- V2MoCr (Fm-3m): MACE-MPA-0 (machine-learned potential) formation energy from the elements -0.07 eV/atom
- BaPtZnIn (R3m): PET-OMAD-S (machine-learned potential) V/N 25.7 Å3/atom
- orthorhombic WMo2C3 (Amm2): RPA@PBEsol (remark: doubtful: it includes the strain energy of another functional's geometry) formation energy from the elements -0.20 eV/atom
- trigonal Mg3ZnO4 (P3m1), -0.75% (0001) biaxial strain: DFT-LDA V/N 11.5 Å3/atom
- orthorhombic Ba2AgMg (Amm2): DFT (PBEsol) bulk modulus B0 19 GPa
- HfZrTi2N4 (Cmmm): TM formation energy from the elements -1.81 eV/atom
- Ni6CoSb (P-6m2): DFT-LDA formation energy from the elements -0.04 eV/atom
- MgSnO3 (P21/m), -3% biaxial strain in the (001) plane: rVV10 (remark: without LO-TO splitting) highest phonon wavenumber at q = 0 (without LO–TO splitting) 734 cm^-1
- orthorhombic La2PtZn (Amm2): r2SCAN meta-GGA density of electronic states g(E) within roughly 0.2 eV on either side of the Fermi level 0.860 states/eV per atom, average electron speed at the Fermi level 2.987 10⁵ m/s, ħω_p (directional average) 3.183 eV, bulk resistivity × MFP, directional mean 19.68 10⁻¹⁶ Ω m²
- Ti3VO6 (R3): HSE06 hybrid DFT (remark: doubtful) max. atomic spin moment ms 2.384 μB
- PtCoO2 (R-3m), -1.2% biaxial strain in the (0001) plane: vdW-DF-cx V/N 10.0 Å3/atom
- monoclinic Pb2Se3S (Pm): PET-OMat-S (machine-learned potential) Debye temperature derived from elastic moduli 120.6 K